Computed values

compound  space group  case  method  remark  result
Zr2RhCo  R-3m  -  GGA-PBEsol  -  volume 16.5 Å³/atom
BaAlBO3F2  P6_3/m  at 8 GPa  HSE  doubtful  electron effective mass 0.45 m_e
Ti3Co13  P-6m2  -  GGA-PBEsol  -  magnetic moment 0.90 μB/atom
LiAgC2  P-6m2  (0001)-plane biaxial strain: +3%  r²SCAN  -  calculated band gap 1.70 eV